First-principles data

Task: estimate the r²SCAN+rVV10 result for an O vacancy with added 2 F near the interface of amorphous Al2O3 on SnO(001) (1.1 Å into the a-Al2O3 from interface 1) (remark: one site in one model; shallow levels aren't counted).
Answer: charge state with the lowest formation energy at every Fermi level in the SnO gap 0.00 e